Q: What does optB86b-vdW give for a (100)-oriented surface of orthorhombic scandium digermanide (ScGe2) (space group Cmcm, orthorhombic) (5.8 Å slab)?
A: The work function is 4.15 eV.

Q: What does HSE12s give for a (110)-oriented surface of tetragonal MgSc2Ni (space group P4/mmm, tetragonal) (4.5 Å slab)?
A: The work function is 3.34 eV.

Task: estimate the PBEsol result for a (10-10)-oriented surface of rhombohedral CaCu2Si (space group R-3m, rhombohedral) (4.7 Å slab).
Answer: work function 3.14 eV

Task: estimate the PBEsol result for the (001) surface of AuHgS (space group C2/m) (12.9 Å film) (remark: doubtful: the k-mesh, or the interpolation on it, may be too coarse).
Answer: work function 4.71 eV

Task: estimate the optB88-vdW result for a (11-20)-oriented surface of hexagonal Hf4AlC2Te (space group P-6m2, hexagonal) (8.4 Å slab).
Answer: work function 3.85 eV

Q: What does r2SCAN+rVV10 give for a (001)-oriented surface of tetragonal dicobalt germanide (Co2Ge) (space group P4/nmm, tetragonal) (17.5 Å slab)?
A: The work function is 4.62 eV.

Q: What does v2-sregTM give for the (111) surface of RhPt3 (space group Pm-3m) (4.5 Å film)?
A: The work function is 5.59 eV.

Q: What does HISS give for the (010) surface of Ni5In3Sn2 (space group Cmcm) (12.7 Å film)?
A: The work function is 4.65 eV.

Q: What does PBEsol give for the (11-20) surface of RuIrNi2Al4 (space group R-3m) (8.3 Å film)?
A: The work function is 4.96 eV.

Task: estimate the optPBE-vdW result for the (110) surface of VPt4Pd2 (space group C2/m) (10.5 Å film).
Answer: work function 5.30 eV

Q: What does HSE06 give for a (110)-oriented surface of tetragonal W2IrPt (space group P4/mmm, tetragonal) (9.6 Å slab)?
A: The work function is 4.78 eV.

Q: What does PBEsol give for a (10-11)-oriented surface of rhombohedral IrPt (space group R-3m, rhombohedral) (4.7 Å slab)?
A: The work function is 5.61 eV.